[r2SCAN+rVV10] Sn4ZnNi2 [C2/m, no. 12]: theoretical band gap = 0.0 eV
[DFT-r2SCAN] Sr3CoRuO6 [R-3c]: largest on-site spin moment = 2.632 Bohr magnetons
[DFT-HSE06] Cd4MgSe2Te3 (11-20) surface [R3m, no. 160], d_slab = 4.5 Å: CBM depth below vacuum = 3.3 eV
[r2SCAN+SOC] RhMg2Si (10-10) surface [P6_3/mmc, no. 194], d_slab = 7.2 Å: N(E) within ~0.2 eV of EF = 0.476 states/eV per atom
[DFT-r2SCAN] Zr3Hf5N4 [Cm, no. 8]: vt (polycrystal) = 2.962 km/s, θD from elastic constants = 391.0 K
[DFT-PBEsol] AgPd2RhMg4 [R-3m, no. 166], neutral antisite magnesium on the silver sublattice, 32 atoms per supercell: N(E) within ~0.4 eV of EF = 0.405 states/eV per atom
[DFT-HSE06] InGeTe3 (010) surface [P2_1/m, no. 11], d_slab = 4.2 Å: E_vac − EF = 5.5 eV
[DFT-HSE06] Pb2SrCs2Se4 (100) surface [C2/m, no. 12], d_slab = 8.3 Å: theoretical band gap = 2.2 eV
[DFT-r2SCAN] Pt3IrSc2 [R-3m, no. 166]: bulk modulus = 206 GPa
[DFT-PBEsol] Pt4Ca3Si2 [C2/m, no. 12], neutral platinum vacancy (9-fold site), 27-atom host supercell, chemical potentials taken from the elemental phases: formation energy = 1.7 eV
[DFT-PBEsol] CuPd3 (111) surface [Pm-3m, no. 221], d_slab = 11.0 Å: surface energy = 1.7 J/m^2
[DFT-PBEsol] Sc4Mg5Ca [P4/mmm, no. 123], neutral magnesium vacancy (site 3 of 3), 40-atom host supercell, chemical potentials taken from the elemental phases: formation energy = 1.8 eV
[PET-OMat-S (machine-learned potential)] Zr5YN6 [C2/m, no. 12]: bulk modulus = 222 GPa
[DFT-r2SCAN] Mo5W4Ta [P4/mmm, no. 123] (remark: doubtful): N(E) within ~0.2 eV of EF = 0.538 states/eV per atom
[DFT-r2SCAN] cubic La2O3, lanthanum-site europium (site 1 of 2), on 1 of 16 sublattice sites: net spin magnetisation per cell = 6 Bohr magnetons, largest on-site spin moment = 5.903 Bohr magnetons
[DFT-HSE06] LiRbCl2 (100) surface [Cmcm, no. 63], d_slab = 4.1 Å: IP = 7.5 eV